Computed values

CuCo(SO₄)₂ (P2₁/c, no. 14)
functional: r2SCAN+U
[101̄] hole mass: 1.8 mₑ
mh* (22° from a*): 4.1 mₑ